Calculated properties

Crystal, Symmetry, Theory, Remark, top zone-centre optical mode [cm^-1]
tetragonal Pb-Pd compound Pb2Pd, "I4/mmm, No. 139", PBE+D3(BJ), "doubtful: differences from other cells or methods may come from unequal k-meshes, smearings or other settings; without LO-TO splitting", 104